| crystal | symmetry | case | functional | remark | result |
|---|---|---|---|---|---|
| Ir2SbAsSe2 | P21 | -1.5% uniaxial strain along [001] | DFT-PBEsol | - | E(ε) − E(0) 3.833 meV per atom; σ_uniaxial (tensile > 0) -4.429 GPa |
| AgAuN4Te2 | P-1 | +1.5% [010] uniaxial strain, lateral dimensions fixed | r2SCAN+D3(BJ) | - | E(ε) − E(0) 0.236 meV per atom; σ_uniaxial (tensile > 0) 0.203 GPa |
| wurtzite ZnTe | P63mc | +1.5% uniaxial strain along [0001] | bond-order (force field) | - | E(ε) − E(0) 1.359 meV per atom; σ_uniaxial (tensile > 0) 1.048 GPa |
| Sc2SiGeO7 | Cm | -2.25% biaxial (001) strain at constant perpendicular cell length | rigid-ion Morse (force field) | - | E(ε) − E(0) 14.52 meV per atom; direction-averaged in-plane stress σ_ip (positive for tension) -9.009 GPa |
| AcF2I | P-3m1 | -2.4% uniaxial strain along [1-100], other dimensions held | r2SCAN+D3(BJ) | - | E(ε) − E(0) 5.100 meV per atom; σ_uniaxial (tensile > 0) -2.910 GPa |
| ZrNbSb | I4/mmm | +2% biaxial strain parallel to (100) | PET-MAD-S 1.6 (machine-learned potential) | - | E(ε) − E(0) 3.324 meV per atom; direction-averaged in-plane stress σ_ip (positive for tension) 1.353 GPa |
| Cd5ZnSeS3Te2 | Cm | -3% biaxial strain parallel to (010) | r2SCAN+D4 | - | E(ε) − E(0) 11.13 meV per atom; direction-averaged in-plane stress σ_ip (positive for tension) -2.026 GPa |
| MgAg2SnSe4 | P-42m | uniaxial strain ε = -1.5% along [001] | DFT-r2SCAN | - | E(ε) − E(0) 0.495 meV per atom; σ_uniaxial (tensile > 0) -0.388 GPa |
| monoclinic Cu2GeS3 | - | -1.5% biaxial strain parallel to (001) | r2SCAN+D3(BJ)-ATM | - | E(ε) − E(0) 4.486 meV per atom; direction-averaged in-plane stress σ_ip (positive for tension) -2.693 GPa |
| Al3AsSb2 | P3m1 | -2.4% biaxial strain parallel to (0001) | DFT-r2SCAN | - | E(ε) − E(0) 13.71 meV per atom; direction-averaged in-plane stress σ_ip (positive for tension) -3.467 GPa |
| Al5BN6 | P31m | +2% uniaxial strain along [0001] | PET-OMat-S+D3(BJ) (machine-learned potential) | - | E(ε) − E(0) 4.425 meV per atom; σ_uniaxial (tensile > 0) 7.518 GPa |
| beta-Sn | I41/amd | -2.4% uniaxial strain along [100] | DFT-r2SCAN | doubtful | E(ε) − E(0) 1.224 meV per atom |
| TiNiGe | Pnma | +1.5% biaxial strain in the (001) plane, other dimensions held | AM05 | - | E(ε) − E(0) 7.010 meV per atom; direction-averaged in-plane stress σ_ip (positive for tension) 5.428 GPa |
| In3GaAlN5 | R3m | -1.5% biaxial strain in the (10-10) plane | DFT-r2SCAN | - | E(ε) − E(0) 5.764 meV per atom; direction-averaged in-plane stress σ_ip (positive for tension) -4.541 GPa |
| CuPt-ordered GaP0.5As0.5 | R3m | +1% biaxial strain parallel to (0001) | MS0 | - | E(ε) − E(0) 5.326 meV per atom; direction-averaged in-plane stress σ_ip (positive for tension) 1.689 GPa |
| ordered Sc0.2Al0.8N | I-4m2 | -2.25% [100] uniaxial strain, lateral dimensions fixed | DFT-r2SCAN | - | E(ε) − E(0) 7.288 meV per atom; σ_uniaxial (tensile > 0) -9.095 GPa |